subsurface interstitial Cl beneath the Mo/Si-terminated tetragonal MoSi$_2$(110) surface (1.9 Cl atoms/nm², most stable site 2.15 to 4.3 Å deep) was studied in RPBE on rescaled rev-vdW-DF2 geometries (remark: the same calculation in rev-vdW-DF2 missed its lab check on pure metals; metastable, as a structure with a displaced host atom lies over 1 eV lower), where its absorption energy (Cl taken from gaseous HCl minus ½ H2, negative if exothermic) equals 8.50 eV and its energy relative to Cl on the surface equals 9.51 eV.